Task: estimate the PBEsol result for orthorhombic ordered YSc0.5In0.5N2 (Pmmm, No. 47) (remark: doubtful).
Answer: mean electronic relative permittivity 11.16 and long-wavelength refractive index (mean over directions) 3.341

In experiments on unstrained TiO2 (anatase, I41/amd), a = 3.78, c = 9.51 Å (single crystal) and the density is 3.9 g/cm³ (specific gravity).
Q: What does PBEsol give for anatase TiO2 (+1.6% (001) biaxial strain)?
A: The lattice constant a is 3.834 Å, the lattice constant c is 9.347 Å, the density is 3.861 g/cm³, the mean distance to the nearest neighbour is 1.952 Å, the shortest distance from O to its first shell of neighbours is 1.952 Å and the longest distance from O to its first shell of neighbours is 1.968 Å.

Q: What does LDA give for tetragonal HfTiNbSn (P4mm, No. 99) (remark: doubtful: it includes the strain energy of another functional's geometry)?
A: The energy of formation is -0.3 eV per atom.

Task: estimate the HSE06 result for LaY4Cu (P4/mmm).
Answer: lowest optical phonon at the zone centre (negative if imaginary) 44.91 cm⁻¹

Task: estimate the r2SCAN result for orthorhombic TiVSn2O8 (Immm, No. 71).
Answer: energy of formation -2.4 eV per atom

Q: What does PBEsol give for InB3Sb2As2 (Amm2) (-1.5% biaxial strain in the (001) plane)?
A: The volume is 19 Å³ per atom.

As measured, TiAl (L10 (γ), P4/mmm) has a formation enthalpy of -75.3 kJ/mol (298 K).
Task: estimate the rev-vdW-DF2 result for tetragonal TiAl (P4/mmm, No. 123) (remark: doubtful: it includes the strain energy of another functional's geometry).
Answer: energy of formation -0.1 eV per atom

Q: What does optPBE-vdW give for monoclinic Ag2HgGeS3Te (Cm, No. 8) (remark: without LO-TO splitting)?
A: The top optical phonon is 335 cm⁻¹.

Q: What does PBEsol give for orthorhombic Zr3AgAu5Al3 (Imm2, No. 44)?
A: The lowest optical phonon at the zone centre (negative if imaginary) is 25.21 cm⁻¹.

Task: estimate the optB86b-vdW result for Hf4RhZn (P4/mmm).
Answer: energy of formation -0.4 eV per atom

Task: estimate the r²SCAN+SOC result for HfZr3CN2 (Imm2).
Answer: density of states within about 0.2 eV of the Fermi level 0.579 states/eV per atom

Task: estimate the r2SCAN result for tetragonal Li4IrCu (I422, No. 97).
Answer: calculated band gap 0.0 eV